Simulation summary

crystal, case, functional, ⁶⁹Ga nuclear quadrupole coupling eQV_zz/h [MHz], Voronoi spin population of the atom [electrons], s-orbital spin population in the atom's PAW sphere [electrons], atomic p spin population ρ_p (PAW sphere) [electrons]
wurtzite gallium mononitride, "Ag dopant on a Ga site (AgGa), charge -1, spin 1/2, about C3v symmetry, nucleus: Ga with 4 N at 1.95 to 1.96 Å, 7.3 Å from the atom with the most spin", HSE06, -0.51, 0.002, 0.001, 0.001